Calculated properties

At the r2SCAN level, Fe₂Pd₈Al(0 0 1) surface (C2/m, #12) (slab thickness = 17.4 Å) shows a specific surface energy of 1.84 J/m^2.